Computed values

Task: estimate the PBEsol with a finer k-mesh on r2SCAN+rVV10 geometries result for a shorted capacitor of polar (Pca21) Hf0.5Zr0.5O2 (001) on Ti-ended TiN(111) and under Ir(111) (8 cation planes thick, ordered alloy, rock-salt TiN and fcc Ir strained to fit the film, abrupt single-domain model, polarization counted from cubic fluorite, polarized toward the top interface) (remark: the same calculation in HSE06 missed its lab check; the top electrode is strained by up to 6.9%).
Answer: electron Schottky barrier height with polarization pointing away from the interface 0.95 eV, electron SBH at the interface on the head side of the polarization vector 2.60 eV, hole injection barrier at the electrode from which the polarization points away 3.14 eV and hole barrier height for polarization directed toward the interface 1.49 eV

Task: estimate the RPBE//r2SCAN+rVV10 result for the etch step *PH2 + *PH → *P + PH3(g) (PH3 forming from PH2 and a neighbouring PH; once the site has reacted with 3 HF) on bare InP(110) (1.47 nm² cell) (remark: not checked against measurements; a higher saddle may lie on the way; the initial surface may have a lower form; the reference surface relaxed to a lower form; the saddle covers only a later part of the step).
Answer: energy barrier 0.72 eV

Task: estimate the HISS result for a Ga dangling bond (backed by two As and one O) with added O near the interface of Al2O3 on cation-terminated In0.5Ga0.5As(001) (0.4 Å into the In0.5Ga0.5As from interface 1, the upper cation-terminated (001) face of In0.5Ga0.5As against Al2O3) (remark: one site in one model; the site was built around H, so may be tight; a lower structure may be missing; the passivant also bonds to other atoms; not checked against measurements).
Answer: energy required to remove the O atom to a free neutral atom at fixed defect charge +1 4.62 eV, energy required to remove the O atom to a free neutral atom at fixed defect charge 0 4.24 eV, Eb vs. free O atom (EF = EV of In0.5Ga0.5As, positive when bound) 4.62 eV and BE w.r.t. free O atom (positive = bound, midgap EF in In0.5Ga0.5As) 4.62 eV

Q: What does HSE06 ΔSCF on r2SCAN+rVV10 geometries give for a C atom (in a molecule with no bond to the surface; bonded to 3 H and N; one of 4 alike) of intact adsorbed Zr(NEtMe)4 on amorphous SiO2 with a surface Si-CH3 density of 4.1 nm⁻² (θ = 0.69 nm⁻²) (remark: not checked against measurements; one small patch, and a learned potential made the glass)?
A: The ΔBE C 1s vs. isolated Zr(NEtMe)4 molecule (C bonded to 3 H and N, 4-atom average) is -0.71 eV.